Calculated properties

When arsenic at the silicon position complexed with interstitial hydrogen in 4H-silicon carbide is calculated with HSE06 (remark: shallow levels aren't counted), the q_max (most positive stable charge) is 2 e and the most negative stable charge state is 0 e.